First-principles data

PET-MAD-S 1.6 (machine-learned potential) run on tetragonal BaAg₂SiSe₄ (I4̄2m) finished: formation energy = -0.93 eV/atom
OFR2 run on trigonal zirconium titanium arsenide Zr₃TiAs₄ (P3m1) (remark: doubtful: it includes the strain energy of another functional's geometry) finished: formation energy = -1.20 eV/atom
DFT-r2SCAN run on tetragonal Cu-Ir-Ni-Al compound Cu₄IrNiAl₆ (P4mm) finished: formation energy = -0.43 eV/atom
DFT (LDA) run on rhombohedral LiAg₂MoO₃F₃ (R3) (remark: doubtful: it includes the strain energy of another functional's geometry) finished: formation energy = -1.92 eV/atom